Crystal	System	Method	Remark	Result
CO adsorbed on GaAs(100)-(2×2), ending in As-S pairs	coverage 0.78 per nm², intact	r2SCAN+rVV10	a bond of the surface opens	q_ads (Bader, net) -0.29 e; vacuum energy level shift on adsorption -0.03 eV
Ti(CH3CH(CH3)O)3 adsorbed on Si/Ti-terminated C54-TiSi2(131) (axes a < b < c)	-	rev-vdW-DF2	-	total net Bader charge summed over the adsorbate atoms -0.07 e; ΔΦ_ads at an area of 1.84 nm² per adsorbate -0.76 eV; upper end of the adsorbate's harmonic vibrational spectrum 3022 cm-1
Al(CH3)2Cl adsorbed on Al-terminated RuAl(100) precovered with 1.9 tmm per nm²	1.07 nm² cell, tmm: trimethylenemethane	rev-vdW-DF2	-	total net Bader charge summed over the adsorbate atoms -0.37 e; Δφ on adsorption 0.19 eV; upper end of the adsorbate's harmonic vibrational spectrum 2999 cm-1
TaI5 adsorbed on Si-terminated TaSi2(10-12) precovered with 6.5 I per nm²	1.53 nm² cell	rev-vdW-DF2	the surface itself rearranges; an adsorbed state may be short-lived; it may split as it lands; the search may have missed a lower arrangement of the layer	total net Bader charge summed over the adsorbate atoms -0.03 e; Δφ on adsorption -0.18 eV; upper end of the adsorbate's harmonic vibrational spectrum 214 cm-1
Al(iPr-amd)(C2H5) adsorbed on Al/Cu-terminated η2-CuAl(001) (axes b < c < a)	iPr-amd: N,N'-diisopropylacetamidinate	rev-vdW-DF2	-	total net Bader charge summed over the adsorbate atoms -1.04 e; ΔΦ_ads at an area of 1.48 nm² per adsorbate -0.62 eV; upper end of the adsorbate's harmonic vibrational spectrum 3043 cm-1
atomic Cl adsorbed on Ir(111) precovered with 3.9 N per nm²	1.03 nm² cell	rev-vdW-DF2	-	total net Bader charge summed over the adsorbate atoms -0.31 e; Δφ on adsorption -0.14 eV; upper end of the adsorbate's harmonic vibrational spectrum 218 cm-1
hexafluoroacetylacetone (enol) adsorbed on amorphous Al2O3 with 7.2 F per nm²	not dissociated, surface concentration 0.90E14 cm-2	r2SCAN+rVV10	one small patch, and a learned potential made the glass; the surface is metastable, as it has a lower form	q_ads (Bader, net) -0.04 e; vacuum energy level shift on adsorption -0.72 eV
Rh(CH2CHCHCH)Cp adsorbed on Rh(100)	-	rev-vdW-DF2	an adsorbate's ring lies on the surface, and has nearly left its metal	total net Bader charge summed over the adsorbate atoms -0.44 e; ΔΦ_ads at an area of 1.82 nm² per adsorbate -0.80 eV; upper end of the adsorbate's harmonic vibrational spectrum 3069 cm-1
MoO2Cl2 at the mono-F-terminated Si(111) surface, one F per topmost Si	not dissociated, surface concentration 0.87E14 cm-2	r2SCAN+rVV10	an idealized termination	q_ads (Bader, net) 0.02 e; vacuum energy level shift on adsorption -0.58 eV
CH3C(CH)N adsorbed on Ni/Si-terminated NiSi(010) (axes b < a < c)	-	rev-vdW-DF2	-	total net Bader charge summed over the adsorbate atoms -2.03 e; ΔΦ_ads at an area of 1.16 nm² per adsorbate -0.45 eV; upper end of the adsorbate's harmonic vibrational spectrum 3042 cm-1
NO/Ru(0001) precovered with dmbd at a density of 1.3 nm⁻²	1.59 nm² cell, dmbd: 2,3-dimethylbutadiene	rev-vdW-DF2	-	total net Bader charge summed over the adsorbate atoms -0.76 e; Δφ on adsorption 0.18 eV; upper end of the adsorbate's harmonic vibrational spectrum 1333 cm-1
atomic Si adsorbed on Ru/Si-terminated CsCl-type RuSi(110) precovered with 14.4 Si per nm²	slab cell with a surface area of 0.97 nm²	rev-vdW-DF2	the surface itself rearranges; an adsorbed state may be short-lived	total net Bader charge summed over the adsorbate atoms 0.31 e; Δφ on adsorption 0.26 eV; upper end of the adsorbate's harmonic vibrational spectrum 313 cm-1
SiH2Cl on Si-terminated tetragonal WSi2(112) at an initial Si adatom coverage of 9.6 × 10¹⁴ cm⁻²	slab cell with a surface area of 1.24 nm²	rev-vdW-DF2	the surface itself rearranges	total net Bader charge summed over the adsorbate atoms -0.15 e; Δφ on adsorption 0.04 eV; upper end of the adsorbate's harmonic vibrational spectrum 2124 cm-1
adsorbed SiH3Cl on the Ni-terminated δ-phase Ni2Si(100) slab (lattice parameters b < a < c) with a preadsorbed PF3 coverage of 2.9 nm⁻²	slab cell with a surface area of 1.05 nm²	rev-vdW-DF2	an adsorbed state may be short-lived; it may split as it lands	total net Bader charge summed over the adsorbate atoms 0.02 e; Δφ on adsorption 0.04 eV; upper end of the adsorbate's harmonic vibrational spectrum 2180 cm-1
NF3 on clean monoclinic HfO2(001)	not dissociated, surface concentration 0.95E14 cm-2	r2SCAN+rVV10	the surface is metastable, as it has a lower form; at best metastable, as a reacted form is lower in r2SCAN+rVV10	q_ads (Bader, net) -0.03 e; vacuum energy level shift on adsorption -0.54 eV
SiH3SiHSiH3* on NiSi2(111) (Si-terminated) with 8.7 Cl per nm² pre-adsorbed	slab cell with a surface area of 1.15 nm²	rev-vdW-DF2	the surface itself rearranges	total net Bader charge summed over the adsorbate atoms 0.20 e; Δφ on adsorption -0.15 eV; upper end of the adsorbate's harmonic vibrational spectrum 2183 cm-1